DFT results

| crystal | space group | case | functional | remark | result |
|---|---|---|---|---|---|
| Ag2Cu4Al | R3m | (11-20) surface, 4.1 Å film | r2SCAN+D3(BJ)-ATM | - | density of states N(E) averaged over approximately E_F ± 0.2 eV 0.377 states/eV per atom |
| (11-20) rhombohedral La2NiTiO6 surface | R-3, rhombohedral | 11.1 Å film | PBEsol | not the ground state | net spin moment 0.20 μ_B/atom |
| VMoO5 | P4/n | Sb substituting for V, 1 in 4 | rVV10 | - | density of states N(E) averaged over approximately E_F ± 0.4 eV 0.131 states/eV per atom; spin polarisation of the electronic states near the Fermi level 77.32 %; total magnetization of the cell 2 Bohr magnetons; max. atomic spin moment m_s 0.491 Bohr magnetons |
| (110) tetragonal Mg4Sc5Al surface | P4/mmm, tetragonal | 7.4 Å film | HISS | - | calculated band gap 0.00 eV |